formula, space group, case, functional, remark, result
CuAl2, I4/mcm, "interstitial B, under 1 bar each of B2H6 and H2, if no compound forms", r2SCAN, "not checked against measurements; beyond the dilute limit, so only a formal value", common logarithm of the equilibrium B-to-host atom ratio in solid solution at 800 °C 0.7
Mo, Im-3m, "bound vacancy–boron pair, vacancies in equilibrium, under 1 bar each of B2H6 and H2, if no compound forms", PBEsol on rescaled r2SCAN geometries, "not checked against measurements; beyond the dilute limit, so only a formal value", common logarithm of the equilibrium B-to-host atom ratio in solid solution at 800 °C -0.9
TiN, Fm-3m, "interstitial B, under 1 bar each of B2H6 and H2, if no compound forms", r2SCAN, not checked against measurements, common logarithm of the equilibrium B-to-host atom ratio in solid solution at 100 °C -66.0; common logarithm of the equilibrium B-to-host atom ratio in solid solution at 400 °C -34.1; common logarithm of the equilibrium B-to-host atom ratio in solid solution at 800 °C -19.2
Rh, Fm-3m, "bound vacancy–boron pair, vacancies in equilibrium, under 1 bar each of B2H6 and H2, if no compound forms", r2SCAN+rVV10 on rescaled r2SCAN geometries, not checked against measurements, common logarithm of the equilibrium B-to-host atom ratio in solid solution at 100 °C -6.6